compound & case & theory & remark & result \\
\hline
bond-breaking step Ir(CH$_{2}$CHCH$_{2}$)$_{3}$* → Ir(CH$_{2}$CHCH$_{2}$)$_{2}$(CH$_{2}$CCH$_{2}$)* + hydrogen adatom on iridium (111) with a preadsorbed CH$_{3}$C density of 5.0 nm⁻² & periodic surface cell of 1.61 square nanometres & RPBE//rev-vdW-DF2 & this method puts whole depositions too far uphill & reaction energy for separately adsorbed reactants and products -0.12 eV \\
the reaction AlCpI2* → AlCpI* + I* on Al-terminated NiAl(100) & - & rev-vdW-DF2 & this method puts whole depositions too far uphill; an adsorbate's ring lies on the surface, and has nearly left its metal & reaction energy for separately adsorbed reactants and products -0.43 eV \\
Ge(001)-(2×1) with all other surface sites capped by H & reaction F* + H* → HF(g) (recombinative desorption) at facing atoms of two dimer rows (Ge-F and Ge-H), 2.56 nm² simulation cell & HSE06-D3(BJ)//r2SCAN+rVV10 with a ωB97M-V cluster correction & not checked against measurements; a state with two lone dangling bonds may have a lower, spin-polarized form & surface reaction energy excluding product desorption 1.85 eV \\
dissociation of adsorbed SiH$_{3}$CH$_{3}$ into SiH$_{2}$CH$_{3}$* and H* on Si-terminated NbSi$_{2}$(10-12) bearing 7.8 CH$_{3}$O per nm² & periodic surface cell of 1.53 square nanometres & optB88-vdW//rev-vdW-DF2 & not checked against measurements; the surface itself rearranges; an adsorbed state may be short-lived & reaction energy for separately adsorbed reactants and products 0.69 eV \\